amorphous SiO2 with 4.1 OH per nm², reaction C2H5O* + H2O → EtOH + OH* at a full inhibitor layer of ethanol (bound by EtOH + OH* → C2H5O* + H2O; 3.4 per nm²), 1.45 nm² cell, gas at 10 Pa; transition-state theory on r2SCAN+rVV10 (remark: this method missed its lab check on layers' densities and losses; a lower path may exist; one patch of a glass that a learned potential made; the slab has a lower form); Arrhenius parameter E<sub>a</sub> for the rate constant from the adsorbed state at 250 °C: 1.48 eV; log10(A / s⁻¹) for the reaction from the adsorbed state at 250 °C: 12.8; log10 of the rate constant from the adsorbed state in s⁻¹ at 250 °C: -1.5; log10 of the rate constant of the reverse reaction in s⁻¹ at 250 °C: -0.9; log10 of the reactive sticking probability at 250 °C: -13.1